DFT results

compound & system & functional & remark & result \\
\hline
Cr$_3$Si(100) (Pm-3n)/VN(100) (Fm-3m) & - & r2SCAN+rVV10 & - & interfacial work of separation 2.88 J/m^2; shortest nearest-neighbour distance across the interface 1.94 Å; Φ(Cr$_3$Si) − Φ(VN) 0.39 eV \\
single-layer HfS$_2$/PtTe$_2$ & - & r2SCAN+rVV10 & - & unrelaxed work of adhesion 0.270 J/m^2; out-of-plane spacing between the 2D layer and the electrode 3.395 Å; contact work function 4.372 eV; vacuum level shift on adding the 2D layer 0.747 eV \\
substitutional Sb impurity (Ge or Si site) at the Si$_{0.5}$Ge$_{0.5}$-on-Si(111) interface & 1.95×10¹⁴ per cm² & r²SCAN & the alloy is an ordered stand-in & energy difference ΔE for Si-site substitution in bulk-like Si, measured from the main interface site -0.01 eV; substitutional dopant energy in the sixth silicon atomic layer from the interface, referenced to the primary interface site -0.01 eV; energy for Si-site substitution in the third atomic layer of Si with respect to the main interfacial site 0.00 eV; energy for Si-site substitution in the second atomic layer of Si with respect to the main interfacial site 0.01 eV; energy difference ΔE for Si-site substitution in the first Si atomic layer, measured from the main interface site 0.01 eV; E$_{rel}$ (Si site, Si$_{0.5}$Ge$_{0.5}$ interior, main interface site = 0) 0.12 eV \\
interface of In$_{0.0625}$Ga$_{0.9375}$As$_{0.625}$Sb$_{0.375}$ with In$_{0.25}$Ga$_{0.75}$As$_{0.5625}$Sb$_{0.4375}$ on InP(001) & - & HSE06 with spin–orbit coupling & - & conduction band step from In$_{0.0625}$Ga$_{0.9375}$As$_{0.625}$Sb$_{0.375}$ to In$_{0.25}$Ga$_{0.75}$As$_{0.5625}$Sb$_{0.4375}$ -0.031 eV; valence band step from In$_{0.25}$Ga$_{0.75}$As$_{0.5625}$Sb$_{0.4375}$ to In$_{0.0625}$Ga$_{0.9375}$As$_{0.625}$Sb$_{0.375}$ -0.091 eV; theoretical E$_g$(In$_{0.0625}$Ga$_{0.9375}$As$_{0.625}$Sb$_{0.375}$) 0.613 eV; theoretical E$_g$(In$_{0.25}$Ga$_{0.75}$As$_{0.5625}$Sb$_{0.4375}$) 0.491 eV \\
interface of Al$_{0.5625}$Ga$_{0.4375}$As$_{0.3125}$P$_{0.6875}$ with In$_{0.3125}$Ga$_{0.6875}$As$_{0.25}$P$_{0.75}$ on GaAs(001) & - & HSE06 with spin–orbit coupling & - & conduction band step from Al$_{0.5625}$Ga$_{0.4375}$As$_{0.3125}$P$_{0.6875}$ to In$_{0.3125}$Ga$_{0.6875}$As$_{0.25}$P$_{0.75}$ 0.109 eV; valence band step from In$_{0.3125}$Ga$_{0.6875}$As$_{0.25}$P$_{0.75}$ to Al$_{0.5625}$Ga$_{0.4375}$As$_{0.3125}$P$_{0.6875}$ -0.208 eV; theoretical E$_g$(Al$_{0.5625}$Ga$_{0.4375}$As$_{0.3125}$P$_{0.6875}$) 1.830 eV; theoretical E$_g$(In$_{0.3125}$Ga$_{0.6875}$As$_{0.25}$P$_{0.75}$) 1.732 eV \\
K$_3$As(10-10) (P6$_3$/mmc)/Zn$_2$SnO$_4$(011) (Imma) [spinel (111)] & - & r2SCAN+rVV10 & - & interfacial work of separation 1.68 J/m^2; shortest nearest-neighbour distance across the interface 2.51 Å; interfacial dipole shift -3.24 eV \\
GaAs(110) (F-43m)/LaCuOS(102) (P4/nmm) & - & r2SCAN+rVV10 & - & interfacial work of separation 0.89 J/m^2; shortest nearest-neighbour distance across the interface 1.93 Å; interfacial dipole shift 1.14 eV \\
CuS$_2$(100) (Pa-3)/Pb$_2$ZrTiO$_6$(110) (I4mm) [perovskite (100)] interface & - & r2SCAN+rVV10 with HSE06 band edges & this method failed a lab check: a barrier's change between two metals on one substrate & p-type Schottky barrier 0.35 eV \\
YPt$_2$(100) (Fd-3m)/Co(100) (Fm-3m) & - & r2SCAN+rVV10 & - & interfacial work of separation 3.31 J/m^2; shortest nearest-neighbour distance across the interface 2.50 Å; Φ(YPt$_2$) − Φ(Co) -0.05 eV \\
CaSi$_2$/AlGaN$_2$(10-10) Schottky junction & - & r²SCAN & - & specific interfacial energy 0.66 J/m^2 \\
I4/mmm NbPd3(112) on P63mc AlN(11-20) & - & r2SCAN+rVV10 with HSE06 band edges & this method failed a lab check: a barrier's change between two metals on one substrate & n-type Schottky barrier 2.84 eV; p-type Schottky barrier 2.80 eV \\
CuI(110) (F-43m)/CuInTe$_2$(110) (I-42d) interface & - & r2SCAN+rVV10 with dielectric-dependent hybrid r2SCAN band edges & not checked against measurements & valence band step from CuInTe$_2$ to CuI -0.66 eV; conduction band step from CuInTe$_2$ to CuI 1.50 eV \\